crystal	symmetry	method	result
monoclinic La6YGa2 intermetallic	C2/m, No. 12	r²SCAN	EFG Vzz (Y) 3.64 ×10²¹ V/m²; EFG asymmetry (Y) 0.39; EFG Vzz (Ga) 3.19 ×10²¹ V/m²; EFG asymmetry (Ga) 0.03; Ga quadrupolar coupling magnitude 13.2 MHz; highest Ga NQR frequency 6.59 MHz
cubic Mg2Hg2SF6	Fd-3m, No. 227	r²SCAN	EFG Vzz (Hg) -55.5 ×10²¹ V/m²; EFG asymmetry (Hg) 0.00
orthorhombic GdIrSi (gadolinium iridium silicide)	Pnma, No. 62	r²SCAN	EFG Vzz (Ir) -12.7 ×10²¹ V/m²; EFG asymmetry (Ir) 0.96
orthorhombic PtAu2Zn4 intermetallic	Cmmm, No. 65	r²SCAN	EFG Vzz (Pt) -7.37 ×10²¹ V/m²; EFG asymmetry (Pt) 0.65; EFG Vzz (Au) 12.1 ×10²¹ V/m²; EFG asymmetry (Au) 0.35; Au quadrupolar coupling magnitude 160 MHz; highest Au NQR frequency 81.4 MHz
tetragonal TiPd3Pt4 intermetallic	I4/mmm, No. 139	r²SCAN	EFG Vzz (Pt) -5.56 ×10²¹ V/m²; EFG asymmetry (Pt) 0.04
tetragonal Pr2Pt2In intermetallic	P4/mbm, No. 127	r²SCAN	EFG Vzz (Pt) 27.9 ×10²¹ V/m²; EFG asymmetry (Pt) 0.25
WIr2Zn	P4/mmm	r²SCAN	EFG Vzz (Ir) 15.1 ×10²¹ V/m²; EFG asymmetry (Ir) 0.00; Ir quadrupolar coupling magnitude 298 MHz; highest Ir NQR frequency 149 MHz
Ni4PdPt4	I4/mmm	r²SCAN	EFG Vzz (Pt) 1.32 ×10²¹ V/m²; EFG asymmetry (Pt) 0.10